Calculated properties

At the RPBE on r²SCAN+rVV10 geometries level, a shorted capacitor of polar (Pca21) Hf0.5Zr0.5O2 (111) between Mo(111) electrodes (6 cation planes thick, ordered alloy, bcc Mo strained to fit the film, abrupt single-domain model, polarization counted from cubic fluorite) (remark: the same calculation in HSE06 missed its lab check; the electrode is strained by up to 7.2%) shows an electron barrier height for polarization directed away from the interface of 0.79 eV, a Schottky barrier for electrons Φ$_{Bn}$ (P toward the contact) of 1.05 eV, a hole Schottky barrier height with polarization pointing away from the interface of 3.37 eV and a hole Schottky barrier height with polarization pointing toward the interface of 3.10 eV.

At the TASK on r²SCAN+rVV10 geometries level, a ferroelectric Pca2_1 Hf$_{0.5}$Zr$_{0.5}$O$_{2}$(001) film sandwiched between W(110) electrodes under short-circuit conditions (8 cation planes thick, ordered alloy, bcc W strained to fit the film, abrupt single-domain model, polarization counted from cubic fluorite, with 1/6 O added for each outermost cation at its top interface, polarized away from the top interface) (remark: the same calculation in HSE06 missed its lab check) shows an electron barrier height for polarization directed away from the interface of 1.96 eV, a Schottky barrier for electrons Φ$_{Bn}$ (P toward the contact) of 2.26 eV, a hole Schottky barrier height with polarization pointing away from the interface of 3.39 eV and a hole Schottky barrier height with polarization pointing toward the interface of 3.08 eV.

According to TASK on r²SCAN+rVV10 geometries, a ferroelectric Pca2_1 Hf$_{0.5}$Zr$_{0.5}$O$_{2}$(111) film sandwiched between Ru(0001) electrodes under short-circuit conditions (6 cation planes thick, ordered alloy, hcp Ru strained to fit the film, abrupt single-domain model, polarization counted from cubic fluorite, with 1/2 O added and 1/2 H added for each outermost cation at its top interface, polarized toward the top interface) (remark: the same calculation in HSE06 missed its lab check; the film became distorted at an interface) has an electron barrier height for polarization directed away from the interface of 2.37 eV, a Schottky barrier for electrons Φ$_{Bn}$ (P toward the contact) of 3.08 eV, a hole Schottky barrier height with polarization pointing away from the interface of 3.01 eV and a hole Schottky barrier height with polarization pointing toward the interface of 2.30 eV.

According to r²SCAN+rVV10, a T-phase (P4mm) PbTiO$_{3}$ (001) layer between two grounded Pt (001) contacts (17 cation planes thick, ending in PbO, fcc Pt strained to fit the film, abrupt single-domain model, with Sr in place of all the outermost cations at its top interface, polarized away from the top interface) (remark: the same calculation in HSE06 missed its lab check) has an electron barrier height for polarization directed away from the interface of 1.64 eV, a Schottky barrier for electrons Φ$_{Bn}$ (P toward the contact) of 0.88 eV, a hole Schottky barrier height with polarization pointing away from the interface of 0.38 eV and a hole Schottky barrier height with polarization pointing toward the interface of 1.14 eV.